First-principles data

PBE+D3(BJ) predicts that a neutral Si vacancy (site 1 of 2) in SiO2 [P213] (24-atom cell) has a net magnetic moment of the simulation cell (spin only) of 4 μB and a largest local spin magnetic moment μ_spin of 0.834 μB. PBEsol gives S incorporated on the N sublattice (site 1 of 4) in alpha-silicon nitride (1 of 16 replaced) (remark: doubtful: the moment doesn't fit the electron count, so bands are partly filled on this k-mesh) a net magnetic moment of the simulation cell (spin only) of 0.834 μB and a largest local spin magnetic moment μ_spin of 0.090 μB. PBEsol gives a neutral N vacancy (site 5 of 8) in Ge2SiN4 [Pm] (28-atom cell) (remark: doubtful) a net magnetic moment of the simulation cell (spin only) of 0.500 μB and a largest local spin magnetic moment μ_spin of 0.060 μB. PBE gives a neutral H interstitial defect in LaGaSc₂O₆ [R3, rhombohedral] (supercell size: 40 atoms) (remark: doubtful) a net magnetic moment of the simulation cell (spin only) of 0.969 μB. LDA predicts that a neutral missing F atom in lithium fluoride (LiF) [Fm-3m, cubic] (supercell size: 32 atoms) has a net magnetic moment of the simulation cell (spin only) of 1 μB and a largest local spin magnetic moment μ_spin of 0.029 μB. PW91 gives Nb incorporated on the Hf sublattice in Li₂HfWO₆ [R3, rhombohedral] (1 of 4 replaced) (remark: doubtful) a net magnetic moment of the simulation cell (spin only) of 0.333 μB and a largest local spin magnetic moment μ_spin of 0.068 μB. PBE+D3(BJ) predicts that a neutral missing Cl atom in demicheleite-(Cl) (bismuth sulfochloride) (supercell size: 24 atoms) (remark: doubtful) has a net magnetic moment of the simulation cell (spin only) of 0.333 μB and a largest local spin magnetic moment μ_spin of 0.028 μB. PBEsol predicts that Hg incorporated on the Al sublattice in Sc₂AlN₃ [Immm, orthorhombic] (in-plane biaxial strain of -1.5%, (001) orientation (pseudocubic {110}), 1-in-5 substitution) (remark: doubtful) has a net magnetic moment of the simulation cell (spin only) of 0.300 μB and a largest local spin magnetic moment μ_spin of 0.044 μB. PBE predicts that O substituting for N (next to 6 In) in ScInAlN3 [P-3m1] (1 in 24) (remark: doubtful) has a net magnetic moment of the simulation cell (spin only) of 0.189 μB and a largest local spin magnetic moment μ_spin of 0.017 μB. PBEsol gives a neutral missing Al atom in ScAlN₂ [Cmmm, orthorhombic] (biaxially strained by +1.6% in the (110) plane ({100} in cubic notation), cell of 32 atoms) (remark: doubtful: the moment doesn't fit the electron count, so bands are partly filled on this k-mesh) a net magnetic moment of the simulation cell (spin only) of 0.812 μB and a largest local spin magnetic moment μ_spin of 0.053 μB. SCC-DFTB+LJ (tight binding) gives a neutral C vacancy (site 1 of 2) in C [C2/m] (36-atom cell) (remark: doubtful: the moment doesn't fit the electron count, so bands are partly filled on this k-mesh) a net magnetic moment of the simulation cell (spin only) of 0.961 μB and a largest local spin magnetic moment μ_spin of 0.205 μB. HSE06 gives Mn incorporated on the vanadium sublattice in CrVO₃ [R3c, rhombohedral] (1 of 8 replaced) a net magnetic moment of the simulation cell (spin only) of 6 μB and a largest local spin magnetic moment μ_spin of 3.796 μB. RPBE predicts that a neutral Ru-on-Sb antisite in TaRuSb [F-43m] (24-atom cell) (remark: doubtful: the moment doesn't fit the electron count, so bands are partly filled on this k-mesh) has a net magnetic moment of the simulation cell (spin only) of 0.771 μB and a largest local spin magnetic moment μ_spin of 0.284 μB. PBE+D3(BJ) gives Br incorporated on the S sublattice (next to 3 In) in InGaS₂ [P-6m2, hexagonal] (6.25% Br doping) (remark: doubtful: the moment doesn't fit the electron count, so bands are partly filled on this k-mesh) a net magnetic moment of the simulation cell (spin only) of 0.556 μB and a largest local spin magnetic moment μ_spin of 0.083 μB. PBE gives a neutral missing S atom in shandite Co₃Sn₂S₂ (supercell size: 28 atoms) a net magnetic moment of the simulation cell (spin only) of 4 μB and a largest local spin magnetic moment μ_spin of 0.775 μB. PBE+D3 predicts that P substituting for Se (site 2 of 3) in BiSb3Se3Te3 [Cm] (1 in 9) (remark: doubtful) has a net magnetic moment of the simulation cell (spin only) of 0.000 μB and a largest local spin magnetic moment μ_spin of 0.000 μB. PBEsol gives a neutral native Rb interstitial in RbKTiCl₆ [F-43m, cubic] (supercell size: 36 atoms) a net magnetic moment of the simulation cell (spin only) of 1 μB and a largest local spin magnetic moment μ_spin of 0.213 μB. PBE+U gives Ti incorporated on the vanadium sublattice in sodium orthovanadate (Na₃VO₄) [I-42m, tetragonal] (1 of 4 replaced) a net magnetic moment of the simulation cell (spin only) of 1.001 μB and a largest local spin magnetic moment μ_spin of 0.194 μB. LDA predicts that Cu incorporated on the Cd sublattice in MgCdZnO₃ [P2₁/m, monoclinic] (1 of 4 replaced) has a net magnetic moment of the simulation cell (spin only) of 1 μB and a largest local spin magnetic moment μ_spin of 0.510 μB. PBEsol gives a neutral native As interstitial in Ga₅Al₂As₇ [Cm, monoclinic] (supercell size: 42 atoms) (remark: doubtful) a net magnetic moment of the simulation cell (spin only) of 0.334 μB and a largest local spin magnetic moment μ_spin of 0.052 μB. WC gives a neutral missing Sn atom in zinc metastannate (ZnSnO₃) [R32, rhombohedral] (supercell size: 40 atoms) a net magnetic moment of the simulation cell (spin only) of 4 μB and a largest local spin magnetic moment μ_spin of 0.347 μB. LDA gives Na incorporated on the Sr sublattice in cubic strontium fluoride [Fm-3m, cubic] (1 of 8 replaced) a net magnetic moment of the simulation cell (spin only) of 1 μB and a largest local spin magnetic moment μ_spin of 0.075 μB. PBE predicts that neutral antisite Te on the Pb sublattice (next to 2 Se and 4 Te) in Sn₂Pb₃Se₄Te [I4mm, tetragonal] (supercell size: 30 atoms) (remark: doubtful: the moment doesn't fit the electron count, so bands are partly filled on this k-mesh) has a net magnetic moment of the simulation cell (spin only) of 0.879 μB and a largest local spin magnetic moment μ_spin of 0.417 μB. LDA gives N incorporated on the C sublattice (site 8 of 8) in SiC₄ [R3m, rhombohedral] (1 of 32 replaced) (remark: doubtful) a net magnetic moment of the simulation cell (spin only) of 0.087 μB and a largest local spin magnetic moment μ_spin of 0.015 μB. optB88-vdW predicts that neutral antisite Zn on the S sublattice (site 1 of 3) in 6H-zinc sulfide [P6₃mc, hexagonal] (supercell size: 36 atoms) (remark: doubtful: the moment doesn't fit the electron count, so bands are partly filled on this k-mesh) has a net magnetic moment of the simulation cell (spin only) of 1.859 μB and a largest local spin magnetic moment μ_spin of 0.242 μB. PBEsol gives a neutral Zn vacancy in ZnO [F-43m] (32-atom cell) (remark: doubtful: the moment doesn't fit the electron count, so bands are partly filled on this k-mesh) a net magnetic moment of the simulation cell (spin only) of 0.888 μB and a largest local spin magnetic moment μ_spin of 0.105 μB. SCAN gives Ba incorporated on the Lu sublattice in LuSc₂N₃ [C2/m, monoclinic] (1 of 5 replaced) (remark: doubtful: the moment doesn't fit the electron count, so bands are partly filled on this k-mesh) a net magnetic moment of the simulation cell (spin only) of 0.778 μB and a largest local spin magnetic moment μ_spin of 0.215 μB. r2SCAN predicts that a neutral missing Zn atom in InScZnO₄ [R3m, rhombohedral] (supercell size: 28 atoms) (remark: doubtful) has a net magnetic moment of the simulation cell (spin only) of 2 μB. PBE gives Bi incorporated on the Se sublattice in a sheet of WSSe (25% Bi doping) (remark: doubtful: the moment doesn't fit the electron count, so bands are partly filled on this k-mesh) a net magnetic moment of the simulation cell (spin only) of 0.750 μB and a largest local spin magnetic moment μ_spin of 0.084 μB. LDA+U predicts that a neutral Li interstitial in BaNb2V2O11 [R-3m] (32-atom cell) (remark: doubtful) has a net magnetic moment of the simulation cell (spin only) of 0.236 μB and a largest local spin magnetic moment μ_spin of 0.076 μB. PBE+D3(BJ) gives a neutral native Hf interstitial in HfTiS₄ [P-3m1, trigonal] (supercell size: 24 atoms) (remark: doubtful) a net magnetic moment of the simulation cell (spin only) of 0.190 μB and a largest local spin magnetic moment μ_spin of 0.039 μB. PBEsol predicts that Cu incorporated on the Zn sublattice in Mg₂ZnO₃ [P-3m1, trigonal] (1 of 6 replaced) has a net magnetic moment of the simulation cell (spin only) of 1 μB and a largest local spin magnetic moment μ_spin of 0.590 μB.